Computed values

K₂ZnH₄ [No. 62]; r2SCAN; pressure coefficient of the band gap dE_g/dP 33.5 meV/GPa; calculated hydrostatic deformation potential of the gap (dE_g/dlnV) -0.64 eV; calculated logarithmic volume derivative of the minimum direct bandgap -0.66 eV; B 19.1 GPa
FeAsO₄ [No. 181]; r2SCAN+U; pressure coefficient of the band gap dE_g/dP 47.6 meV/GPa; calculated hydrostatic deformation potential of the gap (dE_g/dlnV) -3.89 eV; calculated logarithmic volume derivative of the minimum direct bandgap -2.98 eV; d ln μ/d ln V of the magnetic moment μ 0.02; B 81.8 GPa
BaCa(SO₄)₂ [No. 164]; r2SCAN; pressure coefficient of the band gap dE_g/dP 30.1 meV/GPa; calculated hydrostatic deformation potential of the gap (dE_g/dlnV) -1.72 eV; calculated logarithmic volume derivative of the minimum direct bandgap -1.72 eV; B 57.4 GPa
C₉H₉N₅O₃ [No. 9]; r2SCAN+rVV10; pressure coefficient of the band gap dE_g/dP -157 meV/GPa; calculated hydrostatic deformation potential of the gap (dE_g/dlnV) 2.41 eV; calculated logarithmic volume derivative of the minimum direct bandgap 2.05 eV; B 15.3 GPa
NiTa₂F₁₂ [No. 2]; r2SCAN+U+rVV10; pressure coefficient of the band gap dE_g/dP -17.3 meV/GPa; calculated hydrostatic deformation potential of the gap (dE_g/dlnV) 0.43 eV; calculated logarithmic volume derivative of the minimum direct bandgap 0.55 eV; d ln μ/d ln V of the magnetic moment μ -0.01; B 25.1 GPa
CsCO₂N₅ [No. 15]; r2SCAN; pressure coefficient of the band gap dE_g/dP -53.5 meV/GPa; calculated hydrostatic deformation potential of the gap (dE_g/dlnV) 0.81 eV; calculated logarithmic volume derivative of the minimum direct bandgap 0.74 eV; B 15.1 GPa
K3Cr(OH)6 [R-3c]; r2SCAN+U; pressure coefficient of the band gap dE_g/dP 103 meV/GPa; calculated hydrostatic deformation potential of the gap (dE_g/dlnV) -3.28 eV; calculated logarithmic volume derivative of the minimum direct bandgap -3.49 eV; d ln μ/d ln V of the magnetic moment μ 0.04; B 31.8 GPa
SrTiO3 [P4mm]; r2SCAN; pressure coefficient of the band gap dE_g/dP 6.8 meV/GPa; calculated hydrostatic deformation potential of the gap (dE_g/dlnV) -1.10 eV; calculated logarithmic volume derivative of the minimum direct bandgap 3.26 eV; B 162 GPa; vs experiment: SrTiO3 (cubic perovskite, Pm-3m): bulk modulus = 177 GPa (298 K)